DFT results

crystal, case, theory, remark, result
monoclinic Ga2O3, "Li_Ga–Ti_Ga, charge +1, spin 1, on the Ga site with 4 O at a mean 1.84 Å and the Ga site with 6 O at a mean 2.00 Å, about C1 symmetry, nucleus: Ti with 6 O at 1.75 to 2.21 Å, part of the defect, 4.55 Å from the atom with the most spin", DD-PBE0 on HSE06 geometries, "not checked against measurements; the sign means little, as η is near 1", ⁴⁷Ti quadrupolar coupling constant 29.3 MHz
"amorphous mixed oxide of indium, gallium and zinc in the atomic proportions 2:1:3", "In atom (bonded to 5 O; to 6 O without the defect; 2.48 Å from the defect) at an O vacancy holding one H (charge +1; as H on metal; the missing O was bonded to 2 In, 1 Ga and 1 Zn; nearest metals Ga at 1.7 Å, In at 2.2 Å, In at 2.5 Å, Zn at 2.5 Å and Ga at 3.2 Å)", r²SCAN, "not checked against measurements; a learned potential made the glass; without the cell's charged background, about 0.2 eV higher per unit of positive charge; with the core hole its sign may differ", In 1s BE shift (initial state only) vs. mean In BE of the defect-free film 0.12 eV; change in the atom's initial-state In 1s binding energy on introducing the defect 0.35 eV